DFT results

1. cubic CsSnBr3, (110)-oriented surface: r2SCAN+rVV10 adsorption energy of CO calculated with this run's functional -0.172 eV, adsorbate bond length d(CO) 1.125 Å